At the RPBE level, a single Cu adatom at an A step (with a square microfacet) of Ir(111) (remark: the same calculation in r2SCAN+rVV10 missed its lab check on barriers) shows an E$_a$ for hopping on the upper terrace of 0.140 eV, a ledge diffusion barrier, hopping at the foot of the step of 0.559 eV, a hopping barrier for interlayer transport down the step, measured from the upper-edge site of 0.131 eV and an Ehrlich–Schwöbel barrier via hopping (saddle-point energy at the step minus that on the terrace) of -0.018 eV.
According to r2SCAN+rVV10, a single Ni adatom at a square-microfacet (A-type) step on the Ru(0001) surface (remark: this method missed its lab check on barriers; the slab's magnetism may be an artefact) has an E$_a$ for hopping on the upper terrace of 0.302 eV, a ledge diffusion barrier, hopping at the foot of the step of 0.791 eV, an activation energy for step descent via the exchange mechanism, starting at the upper edge of 0.753 eV and an additional step-edge barrier for exchange descent, taken as descent saddle energy minus terrace saddle energy of 0.574 eV.
According to PBEsol, a single Cu adatom at a close-packed step, with W in every second site of its edge, of Cu(100) (remark: the same calculation in r2SCAN+rVV10 missed its lab check on barriers; the added element's arrangement is assumed) has an E$_a$ for hopping on the upper terrace of 0.671 eV, a ledge diffusion barrier, hopping at the foot of the step of 0.258 eV, a hopping barrier for interlayer transport down the step, measured from the upper-edge site of 0.667 eV, an Ehrlich–Schwöbel barrier via hopping (saddle-point energy at the step minus that on the terrace) of -0.344 eV, an activation energy for step descent via the exchange mechanism, starting at the upper edge of 0.268 eV and an additional step-edge barrier for exchange descent, taken as descent saddle energy minus terrace saddle energy of -0.743 eV.
At the PBEsol level, an adsorbed Cu monomer at a type-B step (triangular microfacet) on Rh(111) (remark: the same calculation in r2SCAN+rVV10 missed its lab check on barriers) shows an E$_a$ for hopping on the upper terrace of 0.131 eV, a ledge diffusion barrier, hopping at the foot of the step of 0.515 eV, a hopping barrier for interlayer transport down the step, measured from the upper-edge site of 0.550 eV, an Ehrlich–Schwöbel barrier via hopping (saddle-point energy at the step minus that on the terrace) of 0.449 eV, an activation energy for step descent via the exchange mechanism, starting at the upper edge of 0.703 eV and an additional step-edge barrier for exchange descent, taken as descent saddle energy minus terrace saddle energy of 0.601 eV.